First-principles data

F-terminated β-Ga2O3(010) (11.6 F/nm²), ligand transfer F* + SiCl4 → Cl* + SiFCl3, which hands Cl to a top Ga atom (originally bonded to 3 F and 2 O; already with 1 Cl in place of as many F), surface area of 1.37 nm² per cell; r²SCAN+rVV10 (remark: the surface is metastable, as it has a lower form); r(Cl–Ga) for the newly formed bond, product: 2.41 Å